compound & space group & theory & calculated energy band gap [eV] & expt. \\
\hline
C5H8N2 & P21/c & HSE06 hybrid DFT & 5.68 & - \\
Ca1 Li1 P1 & No. 62 & HSE06 hybrid DFT & 2.03 & - \\
Ni1 O8 S2 & No. 12 & HSE06 hybrid DFT & 1.83 & - \\
Zn3TeS2 & Cc & HSE06 hybrid DFT & 2.58 & - \\
Cu1 Te3 Ti1 Tl1 & No. 11 & r2SCAN+rVV10 & 0.14 & - \\
As2 Ce1 Li2 & No. 164 & HSE06 hybrid DFT & 1.19 & - \\
Mg1 Se2 Zn1 & No. 160 & HSE06 hybrid DFT & 2.77 & - \\
O6 Ta2 Zn1 & No. 44 & HSE06 hybrid DFT & 4.47 & O6 Ta2 Zn1 (Pbcn): band gap 4.36 eV \\
C4 Hg1 Mn1 N4 Se4 & No. 82 & HSE06 hybrid DFT & 3.21 & - \\
Ca6PdPt2 & Immm & r2SCAN meta-GGA & 0.00 & - \\
Ag2 Br3 Cs1 & No. 63 & HSE06 hybrid DFT & 3.31 & - \\
Cs6 F1 H5 & No. 12 & HSE06 hybrid DFT & 3.52 & - \\
La2AsH3 & C2/m & HSE06 hybrid DFT & 1.44 & - \\
Ag1 Gd1 Sr1 Te3 & No. 63 & HSE06 hybrid DFT & 1.42 & - \\
Ga3 Ti1 & No. 221 & r2SCAN meta-GGA & 0.00 & Ga3 Ti1 (tetragonal, I4/mmm): band gap 0 eV (a metal, no gap) \\
K3 Np2 Pu1 S6 & No. 12 & HSE06 hybrid DFT & 1.35 & - \\